DFT results

Ag2GaS3 (space group Cc) | r²SCAN | worst-axis ρ0λ: 43.6 ×10⁻¹⁶ Ω m²
LaMgAuSi2 (space group I-4m2) | r²SCAN | worst-axis ρ0λ: 32.1 ×10⁻¹⁶ Ω m²
Y4S3 (space group R-3m) | r²SCAN+rVV10 | worst-axis ρ0λ: 52.4 ×10⁻¹⁶ Ω m²
LaZnBi2 (space group I4/mmm) | r²SCAN+rVV10 | worst-axis ρ0λ: 105 ×10⁻¹⁶ Ω m²
Sr2Pd5As4 (space group Fmmm) | r²SCAN | worst-axis ρ0λ: 31.1 ×10⁻¹⁶ Ω m²
La2Pt4P3 (space group I-4m2) | r²SCAN | worst-axis ρ0λ: 98.9 ×10⁻¹⁶ Ω m²
ZrAu3 (space group Pmmn) | r²SCAN | worst-axis ρ0λ: 20.2 ×10⁻¹⁶ Ω m²
Mo5B2P (space group I4/mcm) | r²SCAN | worst-axis ρ0λ: 9.84 ×10⁻¹⁶ Ω m²
LaPdZn2Al (space group Imm2) | r²SCAN | worst-axis ρ0λ: 17.4 ×10⁻¹⁶ Ω m²
Sr4In3Sn (space group Pmm2) | r²SCAN | worst-axis ρ0λ: 204 ×10⁻¹⁶ Ω m²
Sr4AuIn (space group C2/c) | r²SCAN | worst-axis ρ0λ: 37.1 ×10⁻¹⁶ Ω m²
Pt3Te2 (space group C2/c) | r²SCAN | worst-axis ρ0λ: 25.0 ×10⁻¹⁶ Ω m²
La8IrAg2 (space group C2/m) | r²SCAN | worst-axis ρ0λ: 31.9 ×10⁻¹⁶ Ω m²
CaCoAuP (space group P4/nmm) | r²SCAN | worst-axis ρ0λ: 48.7 ×10⁻¹⁶ Ω m²
YAu2Zn3 (space group C2/m) | r²SCAN | worst-axis ρ0λ: 31.3 ×10⁻¹⁶ Ω m²
Cu2ZnAlSe4 (space group I-42m) | r²SCAN | worst-axis ρ0λ: 29.0 ×10⁻¹⁶ Ω m²
Rh2Ir (space group I4/mmm) | r²SCAN | worst-axis ρ0λ: 4.79 ×10⁻¹⁶ Ω m²
Mn5Ru3 (space group Cmmm) | r²SCAN | worst-axis ρ0λ: 17.1 ×10⁻¹⁶ Ω m² | transport spin polarisation: -2 %
Pr2Cr3Co14 (space group R-3m) | r²SCAN | worst-axis ρ0λ: 23.3 ×10⁻¹⁶ Ω m² | transport spin polarisation: 42 %
SrMg2CoGa (space group P4/mmm) | r²SCAN | worst-axis ρ0λ: 66.4 ×10⁻¹⁶ Ω m²
Cr4Rh3Ir2 (space group C2/m) | r²SCAN | worst-axis ρ0λ: 19.4 ×10⁻¹⁶ Ω m²
PtAuIn2 (space group P-3m1) | r²SCAN | worst-axis ρ0λ: 18.3 ×10⁻¹⁶ Ω m²
Fe6CoSi (space group P4/mmm) | r²SCAN | worst-axis ρ0λ: 11.8 ×10⁻¹⁶ Ω m² | transport spin polarisation: 83 %
ZrPd6Pt2 (space group P4_2/mnm) | r²SCAN | worst-axis ρ0λ: 12.7 ×10⁻¹⁶ Ω m²
Y3NiZn (space group Fmmm) | r²SCAN | worst-axis ρ0λ: 32.2 ×10⁻¹⁶ Ω m²
Nb2Te3 (space group P2_1/m) | r²SCAN | worst-axis ρ0λ: 96.0 ×10⁻¹⁶ Ω m²
PrPt2B2C (space group I4/mmm) | r²SCAN | worst-axis ρ0λ: 13.5 ×10⁻¹⁶ Ω m²
HfVAl2 (space group P4/mmm) | r²SCAN | worst-axis ρ0λ: 19.5 ×10⁻¹⁶ Ω m²
AgTi2Te4 (space group P2/m) | r²SCAN+rVV10 | worst-axis ρ0λ: 394 ×10⁻¹⁶ Ω m²
Ca2Au3GaGe4 (space group P-4m2) | r²SCAN | worst-axis ρ0λ: 48.8 ×10⁻¹⁶ Ω m²
BaMnAgAs2 (space group I-4m2) | r²SCAN | worst-axis ρ0λ: 49.2 ×10⁻¹⁶ Ω m² | transport spin polarisation: 100 %
YAu2Zn4 (space group Cmmm) | r²SCAN | worst-axis ρ0λ: 18.4 ×10⁻¹⁶ Ω m²